First-principles data

elementary step CH3CH2CH* + * → CH3CH2C* + H* on Rh(111)
functional: harmonic transition-state theory on RPBE//rev-vdW-DF2
log10 of the forward rate constant in s⁻¹ at 200 °C: 13.0
log10 of the forward rate constant in s⁻¹ at 300 °C: 13.0
log10 of the forward rate constant in s⁻¹ at 400 °C: 13.0
log10(k_rev/s⁻¹) at 300 °C, per site at unit coverages: 6.5

loss of one Cl atom from adsorbed MoO2Cl2 to the Mo(110) surface, leaving MoO2Cl* and Cl*, at a zinc precoverage of 14.3 atoms per nm², lateral cell area: 1.12 nm²
functional: harmonic transition-state theory on RPBE//rev-vdW-DF2
remark: may be too fast, as any rise to the separated fragments isn't counted
log10 of the forward rate constant in s⁻¹ at 200 °C: 11.2
log10 of the forward rate constant in s⁻¹ at 300 °C: 11.5
log10 of the forward rate constant in s⁻¹ at 400 °C: 11.7
base-10 logarithm of the reactive sticking coefficient at 300 °C: -6.2

reaction Ru(acac)2(CO)2* + O* → Ru(acac)2(CO)* + CO2* on Ru(10-15), acac: acetylacetonate
functional: harmonic transition-state theory on r²SCAN+rVV10//rev-vdW-DF2
remark: the same calculation in rev-vdW-DF2 missed its lab check on barriers; only an estimate, as no saddle converged
base-10 logarithm of the per-site forward rate constant in s⁻¹ at 200 °C and unit coverages: -4.3
base-10 logarithm of the per-site forward rate constant in s⁻¹ at 300 °C and unit coverages: -1.0
base-10 logarithm of the per-site forward rate constant in s⁻¹ at 400 °C and unit coverages: 1.3
log10(k_rev/s⁻¹) at 300 °C, per site at unit coverages: -15.8

elementary step BH2* + * → BH* + H* on Ir(211)
functional: harmonic transition-state theory on optB88-vdW//rev-vdW-DF2
remark: the same calculation in rev-vdW-DF2 missed its lab check on barriers
log10 of the forward rate constant in s⁻¹ at 200 °C: 13.0
log10 of the forward rate constant in s⁻¹ at 300 °C: 13.1
log10 of the forward rate constant in s⁻¹ at 400 °C: 13.1
log10(k_rev/s⁻¹) at 300 °C, per site at unit coverages: 5.6